First-principles data

[r2SCAN] SmRh [Pm-3m]: formation enthalpy = -0.77 eV/atom
[r2SCAN] yttrium bismuth vanadium oxide YBiV2O8 [I-4m2]: rms vibrational amplitude of yttrium along a single axis at T = 0 K = 0.036 angstrom, rms vibrational amplitude of bismuth along a single axis at T = 0 K = 0.032 angstrom, rms vibrational amplitude of vanadium along a single axis at T = 0 K = 0.037 angstrom, rms vibrational amplitude of oxygen along a single axis at T = 0 K = 0.063 angstrom
[r2SCAN+SOC] Y-Co-In compound YCo2In [Pmma]: anisotropy energy E_ani = 0.16 meV per magnetic atom
[r2SCAN] Pd6Au2Sb [C2/m]: electric field gradient Vzz at Au = -5.62 ×10²¹ V/m², gold electric field gradient (EFG) asymmetry parameter = 0.23, size of the Au NMR quadrupolar coupling CQ = 74.3 MHz, highest nuclear quadrupole resonance frequency of gold = 37.5 MHz
[r2SCAN+SOC] Ni-Zn-In compound Ni12ZnIn3 [P4/mmm]: MAE density = 0.079 MJ/m³, μ₀H_a = 0.75 T
[r2SCAN+rVV10 and r2SCAN] ordered W0.25Mo0.75S2 [P-6m2]: hole Fröhlich coupling constant = 0.009, binding energy of the hole polaron = 0.43 meV, hole polaron effective mass = 0.89 m0
[r2SCAN] iridium aluminum silicide Ir2Al8Si [C2/m], 193Ir Mössbauer resonance: quadrupole splitting (QS) at the Ir site = -1.23 mm/s, electric field gradient Vzz at Ir = -7.52 ×10²¹ V/m², iridium electric field gradient (EFG) asymmetry parameter = 0.59
[r2SCAN] Ta-Au-Al compound Ta2AuAl [Pmmm]: tantalum electric field gradient (EFG) asymmetry parameter = 0.07, electric field gradient Vzz at Au = -20.0 ×10²¹ V/m², gold electric field gradient (EFG) asymmetry parameter = 0.61
[r2SCAN+SOC] scandium iron silicide Sc2Fe3Si [P63/mmc]: MAE density = 0.47 MJ/m³, anisotropy energy E_ani = 0.084 meV per magnetic atom
[r2SCAN+SOC] MnTe2 (manganese ditelluride) [Pnnm]: m_orb(Mn) for M ∥ b = 0.026 μB, orbital magnetic moment of manganese with spins along the a axis = 0.043 μB
[r2SCAN] Ba-Rh-Au compound Ba8Rh3Au2 [C2/m]: electric field gradient Vzz at Au = 5.03 ×10²¹ V/m², gold electric field gradient (EFG) asymmetry parameter = 0.43, size of the Au NMR quadrupolar coupling CQ = 66.6 MHz, highest nuclear quadrupole resonance frequency of gold = 34.3 MHz
[HSE06+SOC] ordered Ba0.5Sr1.5Ge [Pmc21], n-type carriers: highest power factor normalised by the relaxation time at 300 K = 4.3 ×10¹⁰ W/(m K² s)
[r2SCAN+SOC] ZrFeZn2 [Cmcm]: m_orb(Zr) for M ∥ b = -0.015 μB, m_orb(Fe) for M ∥ b = 0.056 μB
[r2SCAN+SOC] CaGdCuS3 [Cmcm]: MAE density = 0.078 MJ/m³, anisotropy energy E_ani = 0.061 meV per magnetic atom
[r2SCAN+rVV10 shifted to the HSE06 gap] lithium indium chloride LiIn5Cl6 [C2/m]: α_direct at λ = 589 nm = 6.6 per μm
[r2SCAN] amorphous Sb8Te82Se10: low-frequency dielectric constant = 27.103
[r2SCAN with HSE06 band edges] Y3AlO6 [Cmc21], interstitial Y: number of unpaired electrons per defect of charge -1 = 2
[r2SCAN] Fe2P in contact with ZnO (0001): interface energy = 1.21 J m⁻²
[r2SCAN with HSE06 band edges] rubidium sodium aluminum fluoride Rb2NaAl6F21 [C2], substitutional neodymium impurity at the sodium site (remark: further charges may be stable; By its imaginary polar vibration the perfect crystal would distort at 0 K, and these numbers are for the undistorted form): N_unpaired (excluding 4f, q = 0) = 2
[r2SCAN] Ca-La-Y-Co compound CaLa2YCo [P4/mmm]: interstitial electron count per f.u. = 0.13
[r2SCAN] Ti-Co-Ir-Al compound TiCoIrAl [F-43m], 193Ir Mössbauer resonance: quadrupole splitting (QS) at the Ir site = -0.13 mm/s, electric field gradient Vzz at Ir = -0.87 ×10²¹ V/m², iridium electric field gradient (EFG) asymmetry parameter = 0.00
[r2SCAN] sodium lithium iridium oxide Na2Li2IrO4 [C2/m]: spin-wave exchange stiffness D = 5.3 meV Å²
[r2SCAN] calcium iridium germanide CaIr2Ge2 [I4/mmm]: electric field gradient Vzz at Ir = 3.82 ×10²¹ V/m², iridium electric field gradient (EFG) asymmetry parameter = 0.00
[r2SCAN+SOC] potassium gold arsenide K5AuAs2 [P63/mmc], free holes (remark: The undoped crystal's own electrons and holes change the coefficient by 10 μV/K or more up to 10¹⁸ per cm³ at 600 K and up to 10¹⁹ at 900 K, and the second set's often at heavier doping and lower temperature too. Those values, of which some even have their sign reversed, hang on the gap, and on giving electrons and holes the same relaxation time. r2SCAN usually makes a gap too narrow. HSE06 gives these bands a gap of 1.00 eV): highest power factor normalised by the relaxation time at 300 K = 16 ×10¹⁰ W/(m K² s), highest power factor normalised by the relaxation time at 600 K = 16 ×10¹⁰ W/(m K² s), highest power factor normalised by the relaxation time at 900 K = 15 ×10¹⁰ W/(m K² s)